First-principles data

SiSn (Sn fraction 0.125)/Si interface, (001) orientation, at the in-plane lattice constant of Si₀.₂₅Ge₀.₇₅ / HSE06+SOC / barrier height for electrons going from the first layer to the second layer: -0.284 eV / barrier height for holes going from the first layer to the second layer: 0.143 eV / theoretical energy gap of the first layer: 0.768 eV / theoretical energy gap of the second layer: 0.627 eV